## Sr2ScSbO6 (C2/m, no. 12), neutral O-site vacancy (VO) (4-fold site), 30-atom cell, from the pure elements
r2SCAN+rVV10 results
formation energy E_f: 4.7 eV

## Ge2BiGaTe5 (R3m, no. 160), neutral Ge-site vacancy (VGe) (site 2 of 2), 36-atom cell, from the pure elements
rVV10 results
remark: doubtful
formation energy E_f: 0.9 eV